The reaction [C2H3O2]H* + Hf(NMe2)4 → [C2H3O2]Hf(NMe2)3* + HNMe2 (Hf(NMe2)4 = tetrakis(dimethylamido)hafnium) at a full inhibitor layer of acetic acid (bound by AcOH + OH* → C2H3O2* + H2O; 3.9 per nm²), less one molecule per cell, on amorphous Ta2O5 film surface with an areal OH density of 4.7/nm² (lateral cell area 1.27 nm², under 10 Pa of gas) was studied in transition-state theory on rev-vdW-DF2//r²SCAN+rVV10 (remark: not checked against measurements; one patch of a glass that a learned potential made; the slab has a lower form; with estimated vibrations), where its log10 of the rate constant from the adsorbed state in s⁻¹ at 250 °C equals 10.7.

Within ωB97M-V//ωB97X-D3(BJ), gaseous Mg(OH) (name: hydroxomagnesium) is found to have a Mg 3s weight in the excess-electron MO of the relaxed anion of 80 %, an O 2p weight in the excess-electron MO of the relaxed anion of 4 %, an added-electron orbital character not attributable to occupied free-atom shells (geometry-optimized anion) of 13 % and a √⟨r²⟩ of the excess-electron orbital at the anion's equilibrium structure of 2.4 Å.